DFT results

4H-silicon carbide [P6_3mc, hexagonal], phosphorus–oxygen defect pair (P_C–O_i), 4H polytype, charge 0, spin 1/2, on the quasi-cubic site of C, about C1 symmetry, nucleus: C with 4 Si at 1.84 to 1.89 Å, 1.87 Å from the atom with the most spin / PBEsol on HSE06 geometries (remark: this charge is never the stable one; probably depends on the cell's size; sensitive to the k-mesh; rough, as it's sensitive to the k-mesh) / isotropic ¹³C hyperfine coupling a 49.3 MHz / axial ¹³C hyperfine coupling b (A∥ = a + 2b) 0.64 MHz
C [Fd-3m], N on C's site next to N on C's site, charge +1, spin 1/2, about D3d symmetry, nucleus: C with 4 C at 1.53 to 1.54 Å, 2.37 Å from the atom with the most spin, mean of 6 alike / DD-PBE0 on HSE06 geometries / isotropic ¹³C hyperfine coupling a 12.4 MHz / axial ¹³C hyperfine coupling b (A∥ = a + 2b) 2.23 MHz / net spin on the atom (in its Voronoi cell) 0.016 electrons